First-principles data

compound	space group	method	ΔEf [eV atom⁻¹]
MoIr5	Cmmm	r2SCAN	-0.2